Computed values

Formula, Symmetry, Theory, Remark, Result
triclinic CuCeK₂Cl₈, "P1̄, #2", r2SCAN+U+rVV10, -, average Bader volume of K 20.7 Å^3; average Bader volume of Ce 17.7 Å^3; average Bader volume of Cu 11.7 Å^3; average Bader volume of Cl 32.2 Å^3
CrMnCoSi, F-43m, r2SCAN with spin–orbit coupling, -, orbital moment μL of Mn for spins parallel to the a axis 0.007 μ_B; orbital moment μL of Co for spins parallel to the a axis 0.030 μ_B
cubic SnNiCoMg, "F4̄3m, #216", r²SCAN, -, avg. Bader charge (Mg) 1.60 e; avg. Bader charge (Co) -0.57 e; avg. Bader charge (Ni) -0.81 e; avg. Bader charge (Sn) -0.22 e
rhombohedral Al₃Co₁₄Pr₂, "R3̄m, #166", r²SCAN, -, heat of formation -0.06 eV per atom
rhombohedral RhY₇Br₁₂, "R3̄, #148", r2SCAN+rVV10, -, energy above hull (E_hull) 7 meV atom⁻¹; atomisation energy per atom 4.54 eV per atom; calculated density 4.55 g/cm³
orthorhombic Al₃Ir₂NiTi₂Zr, "Amm2, #38", r²SCAN, -, Re εr at 633 nm wavelength 2.4; imaginary part of the dielectric function at 633 nm 26
tetragonal VTa₁₄, "P4₂/mnm, #136", r²SCAN, -, N(EF) 0.74 per eV per atom
orthorhombic CuNiCa, "Imma, #74", r²SCAN, -, width of the energy range where the principal components of Re ε differ in sign 0.00 eV; mean imaginary part of the interband dielectric function from 800 to 2500 nm 49
orthorhombic Mn₄LaSi₂, "Cmmm, #65", r²SCAN, -, per-atom electron population of the occupied Si(3p) states 3.3; occupied Si 3p band centre relative to EF -3.07 eV
orthorhombic Sc₂YSb, "Cmcm, #63", r2SCAN+rVV10, "metallic, and in good metals electrons carry most of the heat", Pugh ratio (K/G) 1.70; longitudinal sound velocity vL 4.99 km s⁻¹; transverse wave speed cT 2.87 km s⁻¹; average elastic wave velocity vm 3.18 km s⁻¹; θ_Debye 320 K; minimal lattice thermal conductivity (k_min) 0.68 W m⁻¹ K⁻¹
CoPdAs6, C2/m, r²SCAN, -, per-atom electron population of the occupied As(4p) states 3.3; occupied As 4p band centre relative to EF -4.24 eV
Sc4MgIr5, P4/mmm, r²SCAN, -, total DOS at the Fermi energy calculated with SOC 0.22 per eV per atom; atomisation energy per atom including spin-orbit effects 5.94 eV per atom